Simulation summary

Q: What does HSE give for K2Cu2GeS4 (space group C222)?
A: The net spin moment is 0.00 μB per atom.

Task: estimate the r²SCAN result for potassium yttrium tungsten oxide (KYW2O8) (space group C2/c).
Answer: net spin moment 0.00 μB per atom

Q: What does r²SCAN+rVV10 give for Li7YbBi3 intermetallic (space group I4mm)?
A: The net spin moment is 0.00 μB per atom.

Q: What does r²SCAN+U give for magnesium vanadium oxide (Mg2V3O5) (space group R3m)?
A: The net spin moment is 0.00 μB per atom.